We ran r2SCAN on a neutral Pd-on-Ga antisite in MgPd2Ga (P63/mmc) (32-atom cell) and found that its average DOS within approximately ±0.4 eV of the Fermi level is 0.373 states/eV per atom.
When SrPb2I2Br4 (Pm) is calculated with rVV10, the effective mass of electrons is 0.43 m₀.
We ran rev-vdW-DF2 on Sb2OSTe (C2/m) and found that its GH is 16.19 GPa, its Young's modulus (Voigt–Reuss–Hill average) is 40.47 GPa, its highest phonon frequency at q = 0 for the cell used in the calculation is 549.3 cm^-1, its νH is 0.250 and its hole effective mass (harmonic mean over directions) is 0.296 m₀.
When the neutral Ga self-interstitial in Ga2PSb (P1) (24-atom cell) is calculated with rSCAN, the calculated widest DOS gap near the Fermi level EF is 0.248 eV and the calculated occupied-unoccupied gap is 0.000 eV.
When CrNi3S4 (P-43m) is calculated with OFR2, the total magnetic moment per atom is 0.16 μ_B/atom.
We ran HSEsol on the (010) surface of Y2ScAlN4 (C2/m) (4.9 Å film) and found that its calculated bandgap energy is 1.35 eV.
We ran PBEsol+DMFT on Mg on the Pt site in L12 VPt3 (8.33% Mg) and found that its largest long-lived d-shell local moment in the paramagnetic state is 1.495 μB and its highest instantaneous on-site magnetic moment of the d electrons is 2.289 μB.
We ran WC on SrSbO2Cl(010) (P21/m) (12.5 Å film) and found that its ionisation energy is 5.11 eV.
We ran r2SCAN on TiCu3O4 (P2/m) and found that its highest spin magnetic moment among all atomic sites is 0.641 μB.
We ran PBEsol on Y2NCl3 (Pbcn) and found that its bulk modulus B0 is 67 GPa.
We ran PBEsol on WPdNi4 (F-43m) and found that its average DOS within approximately ±0.4 eV of the Fermi level is 0.833 states/eV per atom.
When the (100) surface of Sr2ZnPAs (Cmc21) (8.4 Å film) is calculated with PBEsol, the calculated lowest direct bandgap is 0.606 eV.
We ran PET-OMat-S (machine-learned potential) on Ba4SnSi3Ge4 (P1) and found that its transverse sound velocity vt of the polycrystalline aggregate is 2.218 km/s and its Debye temperature from elastic constants is 239.5 K.
We ran r2SCAN on ZrSe (P4/nmm) and found that its average DOS within approximately ±0.4 eV of the Fermi level is 0.559 states/eV per atom.
When Cu substituting for Zn in Sc4Co3Zn (P4/mmm) (1 in 4) is calculated with SevenNet-l3i5 (machine-learned potential), the substitution energy E_sub is 0.29 eV.
We ran MACE-MPA-0 (machine-learned potential) on a neutral Zr vacancy in ScZr2InN (P4/mmm) (30-atom cell, from the pure elements) and found that its E_form is 2.28 eV.
When Ni2AuCu(110) (P4mm) (5.7 Å film) is calculated with PBEsol, the total magnetic moment per atom is 0.28 μ_B/atom.
We ran r2SCAN on Ta5W4 (I4/mmm) and found that its average DOS within approximately ±0.2 eV of the Fermi level is 0.749 states/eV per atom.
When AgZnGa (I4mm) is calculated with PET-OMAD-S (machine-learned potential) (remark: without LO-TO splitting), the highest Γ-point phonon frequency is 189 cm^-1.
When a (110)-oriented slab of LaY4Au5 (about 10 Å thick) is calculated with HSEsol, the work function Φ is 3.27 eV.
We ran mBEEF on Co on the Fe site in NaLa2FeO6 (R-3) (1 in 4) (remark: doubtful: it includes the strain energy of another functional's geometry) and found that its substitution energy E_sub is 2.03 eV.
When Ba2SnTe3 (P-1) is calculated with N12, the calculated widest DOS gap near the Fermi level EF is 1.819 eV and the calculated occupied-unoccupied gap is 1.819 eV.
When Co2CuAl3 (P4/mmm) is calculated with AM05, the calculated bandgap energy is 0.00 eV.
When a neutral O interstitial in Sr3GeO5 (P-43m) (36-atom cell, from the pure elements) is calculated with r2SCAN, the E_form is -0.21 eV.